Computed values

## Mg5Au6Ga in No. 12, neutral Ga_Mg defect (next to 8 Au, 2 Ga and 4 Mg), 24-atom simulation cell, with respect to the elemental phases
hybrid DFT (HSE06) results
remark: doubtful: it includes the strain energy of another functional's geometry
E_f: 1.0 eV

## corundum-type indium sesquioxide in No. 167, (0001) slab, 4.9 Å thick
DFT (PBEsol) results
γ_surf: 1.3 J/m²

## W2HfTiSi2Ge6 in C2
PET-OMat-S (machine-learned potential) results
transverse wave speed c_T in a polycrystalline solid: 3.127 km s⁻¹
Debye temperature (elastic): 412.2 K

## Ta4FeCo in No. 97, (100) slab, 12.1 Å thick
DFT (PBEsol) results
γ_surf: 3.2 J/m²

## Mn2AlZn in P4/mmm
hybrid DFT (HSE06) results
remark: doubtful
volume per atom: 16 Å^3/atom

## MgPd4Sn2 in No. 166, (0001) slab, 7.2 Å thick
HISS results
calculated bandgap energy: 0.0 eV

## rock-salt GaP in Fm-3m, neutral P-on-Ga antisite, 32-atom cell
DFT (r2SCAN) results
near-Fermi-level density of states (DOS, window half-width ≈ 0.4 eV): 0.407 states/eV per atom

## IrNi5 in No. 189, (10-10) slab, 3.8 Å thick
hybrid DFT (HSE06) results
magnetic moment: 1.0 μB per atom

## As2Se3 (arsenic(III) selenide) in No. 164
HISS results
calculated bandgap energy: 1.2 eV
experiment: As2Se3 (amorphous): optical gap 1.7 eV (optical absorption edge)

## MnZnF4 in No. 14, (010) slab, 7.2 Å thick
DFT (PBEsol) results
remark: not the ground state
electron affinity: 4.3 eV

## SrMg5Zn2 in Immm, In substituting for Mg (10-fold site), 1 in 15
v2-sregTM results
near-Fermi-level density of states (DOS, window half-width ≈ 0.4 eV): 0.466 states/eV per atom

## NaC in Immm, Mg substituting for Na, 1 in 16
AM05 results
remark: doubtful: it includes the strain energy of another functional's geometry
substitutional energy: 1.1 eV

## tau-manganese aluminum in No. 123, Ge_Mn defect, 1 out of 16
DFT (r2SCAN) results
cell length a: 2.706 Å
c-axis lattice parameter: 3.724 Å
average distance from the impurity site to the 12 nearest atoms: 2.702 Å
relative change in mean atomic volume: 1.730 %

## Al3BN2P2 in P3m1, (11-20) surface, 4.9 Å film
DFT (r2SCAN) results
γ_surf: 0.9 J/m²

## K2TiF5 in No. 71, (100) slab, 9.9 Å thick
DFT (PBEsol) results
remark: doubtful: the gap is so narrow that the bands may be crossed or inverted
calculated bandgap energy: 0.1 eV

## SrCa2Te3 in No. 164, P_Te defect (next to 6 Ca), doped with 16.7% phosphorus
hybrid DFT (HSE06) results
cell length a: 4.579 Å
c-axis lattice parameter: 10.86 Å
average distance from the impurity site to the 6 nearest atoms: 3.000 Å
relative change in mean atomic volume: -3.623 %

## Pt5Cu2Ga in No. 55, (100) slab, 10.7 Å thick
HISS results
E_vac − E_F: 4.9 eV

## ZrIrP in Pnma
optB88-vdW results
near-Fermi-level density of states (DOS, window half-width ≈ 0.4 eV): 0.249 states/eV per atom

## La4IrSe2S in No. 10, neutral Va_Ir defect, cell size N_atoms = 32
DFT (PBEsol) results
near-Fermi-level density of states (DOS, window half-width ≈ 0.4 eV): 0.703 states/eV per atom

## ZrTiGe2O8 in No. 3, Pd_Ge defect (site 1 of 2), 1 out of 4
DFT (PBEsol) results
substitutional energy: 4.2 eV

## 4H(a)-tantalum diselenide, As_Se defect (site 3 of 4), 1 out of 24
r2SCAN+D3(BJ) results
cell length a: 3.450 Å
c-axis lattice parameter: 25.46 Å
average distance from the impurity site to the 3 nearest atoms: 2.554 Å
relative change in mean atomic volume: -0.532 %

## Y4Ni8AlGaGe6 in I-42m
PET-OMat-S (machine-learned potential) results
bulk modulus K: 121 GPa

## V3Cr2Ru in No. 123, (101) slab, 11.0 Å thick
DFT (PBEsol) results
E_vac − E_F: 4.0 eV

## Al5NP4 in No. 82
hybrid DFT (HSE06) results
cell length a: 8.256 Å
c-axis lattice parameter: 5.237 Å